compound  symmetry  case  method  calculated energy gap [eV]
CdGa4Sb4S  Cm  -  r²SCANh  0.8
Pd$_2$AuCuSn$_4$  -  (10$\bar{1}$0) thin film, approximately 11 Å thick  optPBE-vdW  0.0